At the HSE06 on r2SCAN geometries level, an O atom (bonded to 2 In and 1 Ga at 1.84 to 2.13 Å) in low-density amorphous InGaZnO4 (5.53 g/cm³) (undefected host, quenched structure no. 4) (remark: such values missed their lab check; a learned potential made the glass) shows a ¹⁷O NMR quadrupolar coupling parameter C_Q of 4.76 MHz.

At the r2SCAN with semicore states level, an O atom (bonded to 2 Ga and 1 Zn at 1.88 to 2.06 Å) in amorphous multicomponent oxide with In, Ga and Zn cations in a mole ratio of 4:2:3 (undefected host, quenched structure no. 6) (remark: such values missed their lab check; a learned potential made the glass) shows a ¹⁷O NMR quadrupolar coupling parameter C_Q of 3.34 MHz.